Calculated properties

formula  space group  case  functional  remark  result
Ti3Os5Ge2  R-3m  interstitial O  BEEF-vdW  in a cell of 30 atoms  volume that one added O atom takes up 10.3 Å³
monoclinic Cs18Ti4O17  P2_1/c, monoclinic  O_{i} defect  DFT (r2SCAN)  -  volume that one added O atom takes up 2.6 Å³; change of the cell's net moment with one O atom added 2 μB
orthorhombic NbB  Pnma, orthorhombic  O_{i} defect  DFT (r2SCAN)  -  volume that one added O atom takes up 10.5 Å³; change of the cell's net moment with one O atom added 0.00 μB
tetragonal Ba2SrFe2TiO8  P4/mmm, tetragonal  O_{i} defect  r2SCAN+U  -  volume that one added O atom takes up 3.6 Å³; change of the cell's net moment with one O atom added 0.00 μB; size of the change of volume on adding one O atom 3.6 Å³